crystal  symmetry  theory  result
K2SrCdSb2  Pmc21, no. 26  r2SCAN+rVV10  electrons per atom (filled shells, Sb 5p) 4.8; band centre from the valence band top (filled shells, Sb 5p) -1.38 eV
KCuThSe2S  Cmcm, no. 63  r2SCAN+rVV10  electrons per atom (filled shells, K 3p) 6.0; band centre from the valence band top (filled shells, K 3p) -13.37 eV; electrons per atom (filled shells, Cu 3d) 9.7; band centre from the valence band top (filled shells, Cu 3d) -1.54 eV; electrons per atom (filled shells, Th 6d) 2.4; electrons per atom (filled shells, Th 5f) 0.7
PtGeTe  Pbca  r2SCAN meta-GGA  electrons per atom (filled shells, Te 5s) 1.8; band centre from the valence band top (filled shells, Te 5s) -11.87 eV; electrons per atom (filled shells, Te 5p) 4.1; band centre from the valence band top (filled shells, Te 5p) -3.64 eV
NiCoTe2  Ibam  r2SCAN+rVV10  electrons per atom (filled shells, Ni 3d) 8.9; band centre from the Fermi level (filled shells, Ni 3d) -2.06 eV; electrons per atom (filled shells, Co 3d) 7.8; band centre from the Fermi level (filled shells, Co 3d) -2.51 eV; electrons per atom (filled shells, Te 5s) 1.9; band centre from the Fermi level (filled shells, Te 5s) -11.84 eV
Pd2AgSe  Cmcm, no. 63  r2SCAN meta-GGA  electrons per atom (filled shells, Pd 4d) 9.3; band centre from the Fermi level (filled shells, Pd 4d) -2.72 eV; electrons per atom (filled shells, Ag 4d) 9.8; band centre from the Fermi level (filled shells, Ag 4d) -4.35 eV; electrons per atom (filled shells, Se 4p) 4.3; band centre from the Fermi level (filled shells, Se 4p) -4.64 eV
C20H28CuNa2O26  C2/m, no. 12  r2SCAN+rVV10  electrons per atom (filled shells, Cu 3d) 9.2; band centre from the valence band top (filled shells, Cu 3d) -2.18 eV; electrons per atom (filled shells, H 1s) 0.4; band centre from the valence band top (filled shells, H 1s) -7.80 eV; electrons per atom (filled shells, C 2p) 2.3; band centre from the valence band top (filled shells, C 2p) -5.95 eV
Fe6Zn2Ga  C2/m, no. 12  r2SCAN meta-GGA  electrons per atom (filled shells, Fe 3d) 6.8; band centre from the Fermi level (filled shells, Fe 3d) -2.44 eV; electrons per atom (filled shells, Zn 3d) 9.9; band centre from the Fermi level (filled shells, Zn 3d) -7.42 eV; electrons per atom (filled shells, Ga 4s) 1.3; band centre from the Fermi level (filled shells, Ga 4s) -7.50 eV
CuInGaO4  R3m, no. 160  r2SCAN+U  electrons per atom (filled shells, Cu 3d) 9.2; band centre from the valence band top (filled shells, Cu 3d) -4.20 eV; electrons per atom (filled shells, In 5s) 0.6; band centre from the valence band top (filled shells, In 5s) -6.57 eV; electrons per atom (filled shells, In 5p) 0.7; band centre from the valence band top (filled shells, In 5p) -4.89 eV
NiAsTe  Pmn21, no. 31  r2SCAN meta-GGA  electrons per atom (filled shells, Te 5s) 1.9; band centre from the Fermi level (filled shells, Te 5s) -12.13 eV; electrons per atom (filled shells, Te 5p) 4.1; band centre from the Fermi level (filled shells, Te 5p) -4.10 eV
CaFePuO6  P-31c, no. 163  r2SCAN+U  electrons per atom (filled shells, O 2p) 4.7; band centre from the valence band top (filled shells, O 2p) -2.44 eV
Y3IrPd2Sn3  P-62m, no. 189  r2SCAN meta-GGA  electrons per atom (filled shells, Y 4d) 2.0; band centre from the Fermi level (filled shells, Y 4d) -2.33 eV; electrons per atom (filled shells, Ir 5d) 8.1; band centre from the Fermi level (filled shells, Ir 5d) -2.63 eV; electrons per atom (filled shells, Pd 4d) 9.3; band centre from the Fermi level (filled shells, Pd 4d) -3.37 eV
Ag5Ga2Al4  C2/m  r2SCAN meta-GGA  electrons per atom (filled shells, Ag 4d) 9.8; band centre from the Fermi level (filled shells, Ag 4d) -5.47 eV; electrons per atom (filled shells, Ga 4s) 1.3; band centre from the Fermi level (filled shells, Ga 4s) -5.83 eV; electrons per atom (filled shells, Ga 4p) 2.1; band centre from the Fermi level (filled shells, Ga 4p) -3.44 eV